Computed values

When the Ag2Ga2S3Te(0 0 1) surface in No. 5 (terminated by Ag over Te, from the bulk band edges) is calculated with HSE, the ionization energy is 5.85 eV.